Simulation summary

crystal	symmetry	case	method	result
Co4P4SeS3	R3	+2.4% biaxial strain in the (10-10) plane, other dimensions held	DSH	calculated band gap Eg 2.11 eV
K6Hg3O	C2/m	pressurized to 2 GPa	WC	average volume per atom 27.5 A^3/atom
W2Co3Al	Cmmm	-1.2% (001) biaxial strain	PBEsol	frequency of the lowest Γ-point optical mode (negative values denote imaginary frequencies) 70.45 cm⁻¹
V5Al	Cmmm	pressurized to 20 GPa	PBEsol	electronic DOS in a window of about ±0.2 eV centered on the Fermi energy 0.955 states/eV per atom